Formula; Space group; System; Method; Remark; Substitution energy [eV]
AlInN6Sc4; Pmm2, #25; carbon-for-nitrogen substitution (C_{N}) (site 1 of 6), substitution level 1/24; hybrid DFT (HSE06); -; 3.94
Rb2CuTaSe4; P-1; Zn substituting for Cu, 1 in 4; N12; doubtful: it includes the strain energy of another functional's geometry; 1.05
NbGe2; P3212; Au substituting for Ge, 1 in 18; DFT-PBEsol; -; 0.88
Ge3Si2; I-4m2, #119; bismuth-for-silicon substitution (Bi_{Si}) (site 1 of 2), substitution level 1/20; MACE-MPA-0 (machine-learned potential); -; 0.96
Mg2PdO4; Cmmm; Pt substituting for Pd, 1 in 4; DFT (LDA); doubtful: it includes the strain energy of another functional's geometry; -0.33
Ge3Sn; I-42d, #122; indium-for-tin substitution (In_{Sn}), substitution level 1/8; hybrid DFT (HSE06); -; 0.50
Al6Ge5; R-3c; Br substituting for Ge (4-fold site), 1 in 20; DFT (r2SCAN); -; 1.37
CaIn5Pt; P4/mmm, #123; germanium-for-indium substitution (Ge_{In}) (11-fold site), substitution level 1/20; r2SCAN+SOC; doubtful: it includes the strain energy of another functional's geometry; 0.61
Pd2Ta; Immm, #71; titanium-for-palladium substitution (Ti_{Pd}), substitution level 1/18; r2SCAN+rVV10; doubtful: it includes the strain energy of another functional's geometry; 1.09
GaIr6Ru; P4/mmm, #123; germanium-for-gallium substitution (Ge_{Ga}), substitution level 1/4; DFT-PBEsol; -; 0.59
AgInSn; F-43m, #216; cadmium-for-indium substitution (Cd_{In}), substitution level 1/8; DFT (LDA); doubtful: it includes the strain energy of another functional's geometry; 0.13
O3SrZn2; Immm, #71; gallium-for-zinc substitution (Ga_{Zn}), substitution level 1/18; MS-B86bl; doubtful: it includes the strain energy of another functional's geometry; 0.01
GePd2; P31m, #157; manganese-for-germanium substitution (Mn_{Ge}) (site 1 of 2), substitution level 1/9; DFT-PBEsol; -; 2.10
rhombohedral AlBiO3; -; calcium-for-bismuth substitution (Ca_{Bi}), substitution level 1/8; PET-OMat-S (machine-learned potential); -; -3.60
rutile-type IrO2; -; phosphorus-for-iridium substitution (P_{Ir}), substitution level 1/8; hybrid DFT (HSE06); -; -2.71
KNbO3; Fd-3m; Zr substituting for Nb, 1 in 8; DFT (r2SCAN); -; 0.91
alpha-Co2Si; -; platinum-for-cobalt substitution (Pt_{Co}) (site 1 of 2), substitution level 1/16; DFT-PBEsol; -; 0.13
B2Nb; P-3m1, #164; germanium-for-niobium substitution (Ge_{Nb}), substitution level 1/18; hybrid DFT (HSE06); -; 5.60
NbW3S7Se; P3m1; Bi substituting for Se, 1 in 4; r2SCAN+rVV10; doubtful: it includes the strain energy of another functional's geometry; 1.00
epsilon-VPO5; Cc; Ge substituting for P, 1 in 4; LAK; doubtful: it includes the strain energy of another functional's geometry; 5.03
Ba2O3Zn; C2/c, #15; sulfur-for-oxygen substitution (S_{O}) (site 3 of 4), substitution level 1/12; hybrid DFT (HSE06); -; 1.61
BaNb7O9; P4/mmm; Na substituting for Nb (site 1 of 3), 1 in 14; OFR2; doubtful: it includes the strain energy of another functional's geometry; 1.07
AlAs3Ga5P3; P3m1, #156; zinc-for-gallium substitution (Zn_{Ga}) (site 1 of 5), substitution level 1/15; DFT-PBEsol; -; 0.68
YbZn11; I41/amd, #141; indium-for-zinc substitution (In_{Zn}) (site 1 of 3), substitution level 1/22; PET-OMat-S (machine-learned potential); -; 0.46
Ag2Ga2SSe3; C2, #5; aluminum-for-gallium substitution (Al_{Ga}), substitution level 1/8; PET-OMat-S+D3(BJ) (machine-learned potential); -; -0.72
Ba2HfSe4; P21/m; Lu substituting for Hf, 1 in 4; DFT-PBEsol; doubtful; 0.66
O6SnSr4; R-3c, #167; germanium-for-tin substitution (Ge_{Sn}), substitution level 1/4; r2SCAN+rVV10; -; 0.02
CsCl-type AuSc; -; yttrium-for-scandium substitution (Y_{Sc}), substitution level 1/16; DFT-PBEsol; -; 0.05
C2Ge5Sn; Cm, #8; aluminum-for-carbon substitution (Al_{C}) (next to 2 Ge and 2 Sn), substitution level 1/8; PET-MAD-S 1.6 (machine-learned potential); -; -0.05
MoS10W4; R3m, #160; arsenic-for-sulfur substitution (As_{S}) (site 5 of 10), substitution level 1/30; r2SCAN+D3(BJ)-ATM; -; 2.08
Nb3Ru; Pm-3n; V substituting for Nb, 1 in 24; PET-OMAD-S (machine-learned potential); -; 0.14
As4Ga7P3; R3, #146; bismuth-for-arsenic substitution (Bi_{As}) (site 2 of 2), substitution level 1/8; DFT (LDA); doubtful: it includes the strain energy of another functional's geometry; 1.09